the N-doped Σ3 (112)[1-10] symmetric tilt grain boundary of fcc Rh (solute coverage of 1.41 nm⁻²) was studied in DFT-r2SCAN (remark: this method missed its lab check), where its strongest-binding-site segregation energy, relative to the most stable site in bulk Rh (negative if bound) equals -0.79 eV.